First-principles data

Crystal  Space group  System  Functional  Remark  Result
MgZnSnO₄  Imma  -  SevenNet-0 (machine-learned potential)  -  formation energy -1.91 eV per atom
CrFe₃O₆  R3  -  CHGNet 0.3.0 (machine-learned potential)  -  shear modulus (Hill average) 54.48 GPa; Young's modulus (Hill average) 144.1 GPa; elastic constant C11 218.1 GPa; elastic constant C12 113.3 GPa; elastic constant C13 94.67 GPa; elastic constant C33 183.4 GPa
Pb2Ge5C  P3m1  on the lattice of Sn2Ge5C  PBEsol  -  computed band gap 0.00 eV
CdSn₂O₃  -  isolated sheet, same cell size and shape as MgSn₂O₃  HSE06  -  computed smallest direct gap 2.114 eV
BiSbSeTe2  -  sheet  HSE06  -  electron affinity 4.44 eV
β-H₂NiO₂  -  +1.5% biaxial strain in (0001), no Poisson relaxation  rev-vdW-DF2  -  mean distance to the nearest neighbour 1.202 Å; shortest distance from Ni to its first shell of neighbours 2.087 Å; longest distance from Ni to its first shell of neighbours 2.087 Å
Ta₂V₃CN₄  I4/mmm  -  PBEsol  -  volume 9.5 Å³ per atom
NbMo2ReS8  P3m1  +3% biaxial strain in the (0001) plane, other dimensions held  LDA  doubtful  largest spin moment on one atom 0.000 μB